Zn on Si's site near the interface of amorphous SiO2 on amorphous InGaZnO4, 0.8 Å into the amorphous SiO2 from interface 2, at a site bonded to 4 O by HISS (remark: one site in one model; shallow levels aren't counted; includes a wider rearrangement of the stack) => stable charge state at the VBM of amorphous InGaZnO₄ 0.00 e, equilibrium charge state at E_F = E_C in a-InGaZnO₄ -2 e